Task: estimate the HSE06 on r²SCAN geometries result for an In atom (bonded to 5 O at 2.04 to 2.19 Å) in amorphous In2O3 (defect-free, quenched sample 7) (remark: such values missed their lab check, which had only other elements; a learned potential made the glass).
Answer: QCC C_Q for In-115 187 MHz

Q: What does HISS give for an O vacancy with 2 H atoms added near the interface between GeO2 and Ge(001) (0.4 Å into the amorphous GeO2 from interface 1) (remark: one site in one model; not checked against measurements)?
A: The ΔE_pass (molecular H2 reference, E_F at Ge midgap, negative if exothermic) is -0.78 eV.

Task: estimate the HSE06 hybrid DFT result for a complex of hafnium on the aluminum site and an aluminum monovacancy in rhombohedral perovskite lanthanum aluminum oxide (in its lowest form at each charge) (remark: rough, as the host's stress is far from linear; not checked against measurements).
Answer: formation energy change ΔE_form at the VBM for defect charge -2 and a -1.5% hydrostatic change in cell volume 450 meV, formation energy change ΔE_form at the VBM for defect charge -2 and a +1.5% hydrostatic change in cell volume -449 meV, E_form(ε_biax = +2%) − E_form(ε_biax = 0), (001) plane, q = -2, E_F = E_V -1200 meV, formation enthalpy change of the defect in charge state -2 with uniaxial loading along [100] to -1% strain, preferred orientation, Fermi energy at the valence-band edge -56 meV and formation enthalpy change of the defect in charge state -2 with uniaxial loading along [100] to +1% strain, preferred orientation, Fermi energy at the valence-band edge -181 meV

Task: estimate the r²SCAN on r²SCAN+rVV10 geometries result for a surface O atom (bonded to H and 2 Hf, and to Zr of the adsorbate; level with the adsorbate-free surface's top heavy atom) beside the adsorbed product of the step O-H* + ZrCp(NMe2)3 → O-Zr(C5H5)(NMe2)2* + HNMe2 on hydroxylated (001) face of monoclinic-phase HfO2 bearing 7.6 bridging OH groups per square nanometer (coverage 0.95 per nm²) (remark: the product may have lower forms).
Answer: Bader charge on O in the ground state -1.33 e and Bader charge on O in the core-hole state, including the charge of the hole -0.86 e